First-principles data

ordered Si₁.₅Ge₁.₅N₄ [Pm], Se replacing N (SeN) (site 2 of 8), 6.25% Se substitution / PBEsol / net spin moment of the cell 1 μB / largest spin moment on one atom 0.136 μB
(110)-oriented chalcopyrite lithium indium ditelluride surface [I-42d], 6.9 Å thin film / HSE06 / electron affinity 3.60 eV
ordered W₀.₅Mo₀.₅S₂ [P-6m2], Cl replacing S (ClS) (next to 3 W), on 1 of 16 sublattice sites / PBE+D3(BJ) / substitution energy 1.59 eV
ferric niobate (FeNbO₄) [F222], Mg replacing Fe (MgFe), on 1 of 6 sublattice sites / PBEsol / lattice constant a 5.414 Å / lattice constant b 5.414 Å / lattice constant c 9.931 Å / mean distance from the doped site to its 6 nearest neighbours 2.077 Å / change in volume per atom 0.092 %
ordered Al₀.₂₅Ga₀.₇₅P [P-43m], neutral vacancy on the P sublattice (VP), calculated in a cell of 32 atoms / PBEsol / mean outward shift of the defect site's first shell of neighbours -0.209 Å / largest shift of a host atom 0.345 Å
θ-tantalum(III) nitride / PBE / density of states within about 0.4 eV of the Fermi level 0.056 states/eV per atom
CsRbGe2Cl6 [Pm] / PET-OMat-S (machine-learned potential) / volume 36.1 Å³ per atom
Co₃NiSi₈ [Cmmm], neutral interstitial Co (Coᵢ), 24-atom supercell, referenced to the pure elements / PET-OMat-S (machine-learned potential) / formation energy -0.55 eV